Calculations on Tl₈Po₃ (No. 12) with r²SCAN+rVV10 yield a g(EF) of 0.24 per eV per atom. Calculations on Ni₂Pd₄Cu₃ (No. 12) with DFT-r2SCAN yield a g(EF) of 0.60 per eV per atom. Calculations on Cr2C (Pnma) with DFT-r2SCAN yield a g(EF) of 0.68 per eV per atom. With DFT-r2SCAN, we obtain for LaScGa (No. 63) a g(EF) of 0.57 per eV per atom. With DFT-r2SCAN, we obtain for ZrTi₂ (No. 63) a g(EF) of 0.85 per eV per atom. With DFT-r2SCAN, we obtain for HfW3Fe8 (P3m1) a g(EF) of 0.85 per eV per atom. With DFT-r2SCAN, we obtain for BaMg₂NiIn (No. 123) a g(EF) of 0.33 per eV per atom. Calculations on Pt7AlSi2 (I4/mmm) with DFT-r2SCAN yield a g(EF) of 0.34 per eV per atom. Calculations on Ca₂La₃Ge₃ (No. 193) with DFT-r2SCAN yield a g(EF) of 0.11 per eV per atom. Calculations on CaRh₂GaGe (No. 129) with DFT-r2SCAN yield a g(EF) of 0.39 per eV per atom. With DFT-r2SCAN, we obtain for YPt₂CuSi₂ (No. 164) a g(EF) of 0.46 per eV per atom. With DFT-r2SCAN, we obtain for Ni2Be4Si (P63mc) a g(EF) of 0.095 per eV per atom. With DFT-r2SCAN, we obtain for Nb6CS2 (P21/c) a g(EF) of 0.47 per eV per atom. With DFT-r2SCAN, we obtain for Y6Ni2Te (Immm) a g(EF) of 0.78 per eV per atom. Calculations on Ca₂FeIrO₆ (No. 12) with r²SCAN+U yield a g(EF) of 0.26 per eV per atom. Calculations on La₂PdPt₄Al₃ (No. 115) with DFT-r2SCAN yield a g(EF) of 0.40 per eV per atom. With r²SCAN+rVV10, we obtain for La3Sb2Se (P-3m1) a g(EF) of 0.34 per eV per atom. Calculations on NbFe₂B₄ (No. 71) with DFT-r2SCAN yield a g(EF) of 0.32 per eV per atom. With DFT-r2SCAN, we obtain for Rh₅CuZn₄ (No. 123) a g(EF) of 0.80 per eV per atom. Calculations on Au₅Al₂Bi (No. 71) with DFT-r2SCAN yield a g(EF) of 0.34 per eV per atom. Calculations on Co₄Au₂Si₇ (No. 12) with DFT-r2SCAN yield a g(EF) of 0.45 per eV per atom. With DFT-r2SCAN, we obtain for ReOs3 (P63/mmc) a g(EF) of 0.55 per eV per atom. With DFT-r2SCAN, we obtain for Y₃ZnIn₂ (No. 164) a g(EF) of 0.60 per eV per atom. With DFT-r2SCAN, we obtain for Sc₂Mg₃Zn₂ (No. 65) a g(EF) of 0.61 per eV per atom. With r²SCAN+rVV10, we obtain for Ca₂SbAs₂ (No. 127) a g(EF) of 0.27 per eV per atom. With DFT-r2SCAN, we obtain for La₃ScAl₈ (No. 156) a g(EF) of 0.64 per eV per atom. Calculations on Hf2AlSi (P21/m) with DFT-r2SCAN yield a g(EF) of 0.46 per eV per atom. Calculations on Sc₃PTe₂ (No. 12) with DFT-r2SCAN yield a g(EF) of 0.58 per eV per atom. With DFT-r2SCAN, we obtain for LaNi₃AuGa (No. 10) a g(EF) of 0.60 per eV per atom. With DFT-r2SCAN, we obtain for Y₅Zn₄Al (No. 123) a g(EF) of 0.78 per eV per atom. Calculations on LaAuGa (No. 44) with DFT-r2SCAN yield a g(EF) of 0.42 per eV per atom. With DFT-r2SCAN, we obtain for RhAu₆Zn₁₂ (No. 166) a g(EF) of 0.19 per eV per atom.